Computed values

When Th3PaSe4 [I4/mmm] is calculated with r2SCAN+rVV10, the interband ε2 (3 eV) is 8.6 and the interband ε2 (5 eV) is 6.6.
When RaSr3Sn2 [Pmc21] is calculated with DFT-r2SCAN, the volume is 41.1 Å³/atom.
When NbCoGa [P-62m] is calculated with DFT-r2SCAN, the log moment slope with log volume is 1.17 and the hydrostatic bulk modulus is 191 GPa.
When Hf6InSb2 [P-62m] is calculated with DFT-r2SCAN, the wavelength (dip in reflectance) is 430 nm and the reflectance (dip in reflectance) is 39 %.
We ran DFT-r2SCAN on La2Pd6Si [Immm] and found that its nearest neighbours (Pd–Si) is 2.39 Å and its nearest neighbours (La–Pd) is 2.98 Å.
When TeS [P1] is calculated with r2SCAN+rVV10, the bulk modulus is 21 GPa.
When Ti2V2Mo3 [C2/m] is calculated with DFT-r2SCAN (remark: metallic, and in good metals electrons carry most of the heat), the bulk over shear modulus is 2.77, the longitudinal sound speed is 5.74 km/s, the transverse sound speed is 2.83 km/s, the mean sound speed is 3.18 km/s, the Debye temperature is 381 K and the minimum lattice thermal conductivity is 1.0 W/(m K).
When Ca3La2Ir2 [C2/m] is calculated with DFT-r2SCAN, the elastic constant (C46) is -4.2 GPa.